{"formula": "B2 RuGa", "xc": "PBEsol", "remark": "not checked against measurements", "ballistic conductance per area (across the (001) plane) [×10¹⁵ S/m²]": 1.27, "ballistic conductance per area (across the (110) plane) [×10¹⁵ S/m²]": 1.33, "ballistic conductance per area (across the (111) plane) [×10¹⁵ S/m²]": 1.33, "ballistic conductance per area (mean over all planes) [×10¹⁵ S/m²]": 1.32}
{"formula": "antipolar Pbca phase of ZrO₂ with Ca substituted on 3.12% of the cation sites and 1.56% of the O sites vacant for charge compensation", "case": "epitaxially strained to the (111) plane of the polar phase at +1% biaxial strain, in its own lowest-energy orientation, single Zr₃₁CaO₆₃ SQS", "xc": "HSE06 on r²SCAN+rVV10 geometries", "remark": "not checked against measurements", "highest filled level relative to the polar Pca21 film's (aligned at the anions) [eV]": -0.08, "lowest empty level relative to the polar Pca21 film's (aligned at the anions) [eV]": 0.09}
{"formula": "fluorine-passivated α-Al₂O₃(0001) with 15.3 fluorine atoms per nm²", "case": "ligand transfer F* + BCl3 → Cl* + BFCl2, which hands Cl to a top Al atom (originally bonded to 3 O and 3 F), 1.37 nm^2 surface supercell", "xc": "r²SCAN+rVV10", "remark": "not checked against measurements", "adsorption energy before reaction (negative if bound) [eV]": -0.30, "reaction energy (from the separated reactants to the separated products, in the surface's lowest form found) [eV]": 0.54}
{"formula": "bare, unpassivated (101̄0) AlN", "case": "surface Al atom (bonded to H and 3 N; 0.1 Å above the adsorbate-free surface's top heavy atom) beside reacted H2 (split into H (on N) and H (on Al)), surface concentration Γ = 1.08 nm⁻²", "xc": "PBEsol ΔSCF on r²SCAN+rVV10 geometries", "remark": "its lab check passed, but had no case like this; other products may be lower", "core-level Al 2p3/2 binding-energy shift (relative to the substrate's own line) [eV]": -0.26}
{"formula": "Ni(acac) adsorbed on Al/Ni-terminated NiAl(110) precovered with 12.8 Al per nm²", "case": "0.94 nm² cell, acac: acetylacetonate", "xc": "r²SCAN+rVV10//rev-vdW-DF2", "remark": "the same calculation in rev-vdW-DF2 missed its lab check on clean surfaces; an adsorbed state may be short-lived", "formation energy (against Ni(s), CH4(g), H2O(g) and H2(g)) [eV]": 3.59}
{"formula": "monolayer H-WTe2 on a polar monolayer of α-In2Se3", "case": "2×2 on √3×√3 cells, rotated by 30°, the polar layer strained to fit, the polar layer's dipole away from H-WTe2, which lies on its sixfold side", "xc": "rev-vdW-DF2 with spin-orbit coupling", "remark": "not checked against measurements; rough, as the gap is nearly or fully closed", "valence band edge of H-WTe2 relative to the vacuum below the polar layer [eV]": -4.120, "conduction band edge of H-WTe2 relative to the vacuum below the polar layer [eV]": -3.295}
{"formula": "intermediate formed when HfI₄ undergoes gas-phase ligand exchange with AlCl₃ to yield HfClI₃ and AlCl₂I", "case": "2S+1 = 1, both reactant-side and product-side bonds present", "xc": "ωB97M-V//ωB97X-D3(BJ)", "remark": "not checked against measurements", "enthalpy at 298 K relative to the separated reactants [kJ/mol]": -91.1}
{"formula": "titanium trialuminide", "sg": "I4/mmm", "case": "Li diffusion via vacancies, replacing aluminum, paired with a vacancy on the Al sublattice, rich limits from elemental solids or vacancy formation energy falling to zero, secondary compounds ignored", "xc": "RPBE on r²SCAN geometries", "remark": "the same calculation in r2SCAN missed its lab check; an upper bound; diffusion in real samples may be far faster", "activation energy of diffusion with equilibrium vacancies (Ti-rich) [eV]": 2.63, "activation energy of diffusion with equilibrium vacancies (Al-rich) [eV]": 3.14}